Crystal  Space group  Method  Result
C12H13ClN2OS  No. 2  r2SCAN+rVV10  2p-projected electron count per C site in the occupied bands 2.8; centroid of the occupied C 2p PDOS (E_VBM = 0) -5.11 eV; 1s-projected electron count per H site in the occupied bands 0.7; centroid of the occupied H 1s PDOS (E_VBM = 0) -5.63 eV; 2p-projected electron count per O site in the occupied bands 4.6; centroid of the occupied O 2p PDOS (E_VBM = 0) -3.43 eV
Zr4Au3In  No. 123  r²SCAN  unscreened free-electron (Drude) plasma energy 4.82 eV; lowest bare plasma energy over all polarisations 4.21 eV; energy of the lowest-lying plasmon 12.87 eV; plasmonic quality factor −ε_1/ε_2 at 633 nm 0.10; solar energy absorption of an opaque layer 41 %; daylight transmittance of a 10 nm film 37 %